Simulation summary

hydroxylated α-Al2O3(1-102), with 4.1 terminal OH and 4.1 bridging OH per nm², recoil ejection of OH from the surface, COM kick to OH along the outward normal, 1 O-Al bond to slab, group's O at depth 0.75 Å from topmost atom, A$_{cell}$ = 1.22 nm², T = 0 K | r²SCAN molecular dynamics (remark: not checked against measurements) | outward E$_{kin}$ of OH after escape (estimate for 6.946 eV recoil): 0.01 eV | outward E$_{kin}$ of OH after escape (estimate for 7.328 eV recoil): 0.42 eV | outward E$_{kin}$ of OH after escape (estimate for 8.966 eV recoil): 2.13 eV
(0001) face of β-Si$_{3}$N$_{4}$ with 6.0 × 10¹⁴ OH/cm² and 6.0 × 10¹⁴ NH/cm², recoil ejection of OH from the surface, kick along the outward normal to the group OH as a whole, which has 1 O-Si bond to the surface and whose O is outermost, 1.50 nm² cell at 0 K | r²SCAN molecular dynamics (remark: not checked against measurements) | outward E$_{kin}$ of OH after escape (estimate for 7.048 eV recoil): 0.23 eV | outward E$_{kin}$ of OH after escape (estimate for 8.592 eV recoil): 2.02 eV